BEEF-vdW run on GeSi5 (No. 13) finished: calculated E_g (direct) = 0.697 eV
rVV10 run on HfNbTe4 (No. 164) finished: average DOS within approximately ±0.4 eV of the Fermi level = 0.496 states/eV per atom